We ran r²SCAN+U on Ni2InGaO5 (space group No. 11) and found that its maximum atomic magnetic moment μ_max is 1.67 Bohr magnetons, its net magnetization is 0.00 T and its energetic preference for ferromagnetism over the lowest-lying alternative ordering is -90 meV per magnetic atom.